Computed values

Ta3Nb (space group Cmcm, no. 63) was studied in LAK (remark: doubtful: it includes the strain energy of another functional's geometry), where its E_form equals 0.03 eV atom⁻¹.
Within PET-MAD-S 1.6 (machine-learned potential), Zr2NbB4 (space group Immm, no. 71) is found to have an E_form of -0.85 eV atom⁻¹.
Cs4RbAuO2S (space group P4/mmm, no. 123) was studied in AM05, where its E_form equals -1.12 eV atom⁻¹.
Within GGA-PBEsol, Ti3TaNb2GeSi2 (space group Imm2, no. 44) is found to have an E_form of -0.67 eV atom⁻¹.